First-principles data

BaSrScBiO6 in R3 / CAM-B3LYP (remark: doubtful: it includes the strain energy of another functional's geometry) / mixing enthalpy with respect to R-3 Ba2ScBiO6 and R-3 Sr2ScBiO6: 11.38 meV/atom